Computed values

Task: estimate the HSE06 hybrid DFT result for Mg2Zn2S3Te (space group Amm2) (under 4 GPa pressure).
Answer: calculated E_gap 2.08 eV

Task: estimate the DFT (PBEsol) result for WNb5C6 (space group P-6m2).
Answer: electron-phonon resistivity at 300 K 58.9 μΩ-cm

Task: estimate the HSE06 hybrid DFT result for GdLaON (space group P2/m).
Answer: mean atomic volume 16.2 Å^3/atom

Task: estimate the DFT (PBEsol) result for Zr3Ir2In3 (space group P-62m).
Answer: electron-phonon resistivity at 300 K 30.5 μΩ-cm

Q: What does r2SCAN meta-GGA give for CdZn3SeTe3 (space group Amm2)?
A: The lowest zone-center optical phonon frequency (negative if imaginary) is 39.55 cm⁻¹, the average high-frequency dielectric constant is 7.502 and the orientationally averaged refractive index in the long-wavelength limit is 2.739.

Task: estimate the BEEF-vdW result for InAl2P2Sb (space group I-4m2).
Answer: mean atomic volume 25.7 Å^3/atom

Q: What does DFT (PBEsol) give for Cu3AgCl4 (space group I-42m) (+1.6% biaxial strain parallel to (001))?
A: The mean atomic volume is 20.1 Å^3/atom.

Q: What does DFT (PBEsol) give for SrPdCu4 (space group F-43m)?
A: The electronic DOS in a window of about ±0.2 eV centered on the Fermi energy is 0.226 states/eV per atom, the isotropic shear modulus μ (Hill approximation) is 36.15 GPa, the Young's modulus (Voigt–Reuss–Hill average) is 97.33 GPa, the elastic stiffness coefficient c11 is 149.6 GPa, the elastic stiffness coefficient c12 is 83.60 GPa and the elastic stiffness coefficient c44 is 38.40 GPa.

Task: estimate the r2SCAN meta-GGA result for In2AuSn2 (space group P3m1).
Answer: electronic DOS in a window of about ±0.2 eV centered on the Fermi energy 0.402 states/eV per atom, polarization-averaged intraband plasma energy 6.967 eV, in-plane Drude plasma frequency 7.000 eV, Drude plasma energy ħω_p along the c axis 6.899 eV, orientationally averaged ρλ figure of merit 11.40 10⁻¹⁶ Ω m² and resistivity–mean free path product in the basal plane 11.47 10⁻¹⁶ Ω m²

Q: What does DFT (PBEsol) give for Cu6Zn2N (space group Fm-3m)?
A: The Poisson's ratio (Voigt–Reuss–Hill average) is 0.378, the longitudinal acoustic velocity (polycrystalline average) is 4.965 km s⁻¹, the polycrystalline transverse sound velocity is 2.203 km s⁻¹ and the Debye temperature ΘD from the average sound velocity is 327.9 K.

Q: What does r2SCAN meta-GGA give for KSbS (space group P21/m)?
A: The direction-averaged hole mass mh (harmonic mean) is 0.647 m_e.

Q: What does HSE06 hybrid DFT give for ScZr2N3 (space group P-3m1)?
A: The elastic stiffness coefficient c33 is 473.1 GPa, the elastic stiffness coefficient c44 is 185.4 GPa, the Poisson's ratio (Voigt–Reuss–Hill average) is 0.218, the longitudinal acoustic velocity (polycrystalline average) is 8.738 km s⁻¹, the polycrystalline transverse sound velocity is 5.246 km s⁻¹ and the Debye temperature ΘD from the average sound velocity is 761.7 K.